Computed values

r²SCAN+rVV10 run on Cs2AgCl2F2 (space group Cmce) finished: formation energy from the elements = -2.0 eV atom⁻¹
r²SCAN+U run on CuRu2O6 (space group P42/mnm) finished: formation energy from the elements = -1.1 eV atom⁻¹
r²SCAN+rVV10 run on orthorhombic BaLaAgSeS2 (space group Cmcm) finished: formation energy from the elements = -1.9 eV atom⁻¹
r²SCAN+rVV10 run on TlSmSiSe4 (space group P21/m) finished: formation energy from the elements = -1.2 eV atom⁻¹
DFT (r2SCAN) run on orthorhombic Ba2TlIn (space group Amm2) finished: formation energy from the elements = -0.6 eV atom⁻¹
DFT (r2SCAN) run on orthorhombic La3Y2In3 (space group Immm) finished: formation energy from the elements = -0.5 eV atom⁻¹
DFT (r2SCAN) run on tetragonal ordered NiIn0.5Ga0.5 (space group P4/mmm) finished: formation energy from the elements = -0.2 eV atom⁻¹
DFT (r2SCAN) run on tetragonal VFePdPt (space group I-4m2) finished: formation energy from the elements = -0.3 eV atom⁻¹
r²SCAN+rVV10 run on tetragonal Ca2Lu2CSb2 (space group I4/mmm) finished: formation energy from the elements = -1.1 eV atom⁻¹
DFT (r2SCAN) run on trigonal Ca6AuN3Br2 (space group P-3m1) finished: formation energy from the elements = -1.4 eV atom⁻¹
DFT (r2SCAN) run on orthorhombic Li3(NH2)2I (space group Cmc21) finished: formation energy from the elements = -0.7 eV atom⁻¹
DFT (r2SCAN) run on monoclinic Eu2O2Br (space group C2/m) finished: formation energy from the elements = -3.0 eV atom⁻¹
r²SCAN+rVV10 run on triclinic C10H8N4O2 (space group P-1) finished: formation energy from the elements = 0.1 eV atom⁻¹
DFT (r2SCAN) run on tetragonal Ba5Pd2Sn (space group I4/mcm) finished: formation energy from the elements = -0.6 eV atom⁻¹
DFT (r2SCAN) run on monoclinic La6CoAg2 (space group P21/c) finished: formation energy from the elements = -0.1 eV atom⁻¹
DFT (r2SCAN) run on orthorhombic CeCoCd (space group Cmcm) finished: formation energy from the elements = -0.2 eV atom⁻¹
r²SCAN+U+rVV10 run on K2Tl2CrCl6 (space group C2/m) finished: formation energy from the elements = -1.6 eV atom⁻¹
DFT (r2SCAN) run on orthorhombic Sr7Al4Ge9 (space group Fmm2) finished: formation energy from the elements = -0.6 eV atom⁻¹
r²SCAN+rVV10 run on monoclinic Ba4PbTeBr2 (space group P2/m) finished: formation energy from the elements = -1.7 eV atom⁻¹
DFT (r2SCAN) run on MnRh2IrS8 (space group P2/m) finished: formation energy from the elements = -0.5 eV atom⁻¹
DFT (r2SCAN) run on CrFePd14 (space group P4/mmm) finished: formation energy from the elements = -0.1 eV atom⁻¹
r²SCAN+U run on monoclinic La3Al2TiO9 (space group C2/m) finished: formation energy from the elements = -3.6 eV atom⁻¹
DFT (r2SCAN) run on hexagonal LiTlCrO4 (space group P63) finished: formation energy from the elements = -1.8 eV atom⁻¹
DFT (r2SCAN) run on orthorhombic YPd4Si (space group Cmmm) finished: formation energy from the elements = -0.8 eV atom⁻¹
r²SCAN+rVV10 run on K2U2SnTe6 (space group C2/m) finished: formation energy from the elements = -1.0 eV atom⁻¹
r²SCAN+U run on CoFe3V2(PO4)6 (space group P1) finished: formation energy from the elements = -2.2 eV atom⁻¹
DFT (r2SCAN) run on trigonal CsCrTeO6 (space group P312) finished: formation energy from the elements = -1.6 eV atom⁻¹
DFT (r2SCAN) run on monoclinic Y2MgHfO6 (space group P21/c) finished: formation energy from the elements = -3.7 eV atom⁻¹
r²SCAN+U run on trigonal Ag2FeCrO4 (space group P-3m1) finished: formation energy from the elements = -1.4 eV atom⁻¹
DFT (r2SCAN) run on Mn2CoPt5 (space group Pbam) finished: formation energy from the elements = -0.5 eV atom⁻¹
DFT (r2SCAN) run on monoclinic Y4GaSb (space group C2/c) finished: formation energy from the elements = -0.7 eV atom⁻¹
DFT (r2SCAN) run on Y(SeO3)F (space group P21/m) finished: formation energy from the elements = -2.6 eV atom⁻¹